Calculated properties

Task: estimate the r2SCAN result for Ge1 W2 (P4/nmm).
Answer: magnetic moment per atom 0.00 μB per atom

Q: What does r2SCAN+rVV10 give for O5 Sr1 Y2 Zn1 (P4/ncc)?
A: The magnetic moment per atom is 0.00 μB per atom.

Q: What does r2SCAN+rVV10 give for Ni1 O4 Se2 Ta2 (Pm) (remark: the magnetic order is undecided)?
A: The magnetic moment per atom is 0.05 μB per atom.

Task: estimate the r2SCAN result for Hf10 Mn1 Sb5 (I422).
Answer: magnetic moment per atom 0.00 μB per atom

Task: estimate the r2SCAN result for Al2 Au1 Cr1 (Cmmm).
Answer: magnetic moment per atom 0.00 μB per atom

Q: What does r2SCAN give for Mg3 Mn1 N4 Sc1 (P2_1/c)?
A: The magnetic moment per atom is 0.00 μB per atom.

Q: What does r2SCAN give for silver metasilicate (Aem2)?
A: The magnetic moment per atom is 0.00 μB per atom.

Task: estimate the r2SCAN result for SrRu2S5 (Pmn21).
Answer: magnetic moment per atom 0.00 μB per atom

Q: What does HSE06 give for Lu2Cr7N9 (P-3m1)?
A: The magnetic moment per atom is 0.00 μB per atom.

Q: What does r2SCAN give for C1 Si7 (P-43m)?
A: The magnetic moment per atom is 0.00 μB per atom.

Q: What does r2SCAN+U give for Co1 O3 Ru1 (C2/m)?
A: The magnetic moment per atom is 0.00 μB per atom.

Task: estimate the r2SCAN result for Ge1 Y2 (Ima2) (remark: the magnetic order is undecided).
Answer: magnetic moment per atom 0.02 μB per atom

Task: estimate the r2SCAN+U result for Co1 F6 Mn1 (P-1).
Answer: magnetic moment per atom 0.33 μB per atom

Task: estimate the r2SCAN result for In7 Pd10 (Cm).
Answer: magnetic moment per atom 0.00 μB per atom

Q: What does r2SCAN+rVV10 give for BeGeW2Te6 (Cm)?
A: The magnetic moment per atom is 0.12 μB per atom.

Task: estimate the r2SCAN+rVV10 result for Tm2GeTe4 (P4122) (remark: 4f moments left out).
Answer: magnetic moment per atom 0.00 μB per atom

Task: estimate the r2SCAN result for ordered SrLaFe4Ge1.5Si2.5 (P4mm).
Answer: magnetic moment per atom 0.00 μB per atom

Q: What does r2SCAN give for MgInSiN3 (C2221)?
A: The magnetic moment per atom is 0.00 μB per atom.

Task: estimate the r2SCAN+rVV10 result for ordered InTe0.5S2.5 (P-3m1).
Answer: magnetic moment per atom 0.00 μB per atom

Q: What does r2SCAN give for P4O10 (I-43m)?
A: The magnetic moment per atom is 0.00 μB per atom.

Q: What does r2SCAN+U give for Al1 Ni1 O6 Ta1 (P2/c)?
A: The magnetic moment per atom is 0.00 μB per atom.

Task: estimate the r2SCAN+U result for F6 Mo1 Ru1 (Imma).
Answer: magnetic moment per atom 0.00 μB per atom

Task: estimate the r2SCAN result for Cs4 N1 Na1 Pb1 S3 (P1).
Answer: magnetic moment per atom 0.00 μB per atom

Q: What does r2SCAN+rVV10 give for K3BiTe3 (P213)?
A: The magnetic moment per atom is 0.00 μB per atom.

Task: estimate the r2SCAN result for Ba7H12 (P-6) (remark: the magnetic order is undecided).
Answer: magnetic moment per atom 0.11 μB per atom

Task: estimate the PBEsol result for Al2 C1 Fe2 Y1 (P4/mmm).
Answer: magnetic moment per atom 0.00 μB per atom

Q: What does r2SCAN give for Pd1 Pt1 Zn2 (P4/mmm)?
A: The magnetic moment per atom is 0.00 μB per atom.

Q: What does r2SCAN+rVV10 give for Pt1 S4 Sc2 (P2_1/c)?
A: The magnetic moment per atom is 0.00 μB per atom.

Task: estimate the r2SCAN+U result for Co3 Cu2 O4 (Pc).
Answer: magnetic moment per atom 0.00 μB per atom

Q: What does r2SCAN+rVV10 give for Sc2 Se5 Si1 (C2/m)?
A: The magnetic moment per atom is 0.00 μB per atom.

Q: What does r2SCAN give for Co3 Fe1 Ni4 Si4 (P6_3/mmc) (remark: the magnetic order is undecided)?
A: The magnetic moment per atom is 0.49 μB per atom.

Q: What does r2SCAN give for Ir1 Ni1 Pd1 Ru1 Y1 Zn1 (Cm) (remark: the magnetic order is undecided)?
A: The magnetic moment per atom is 0.03 μB per atom.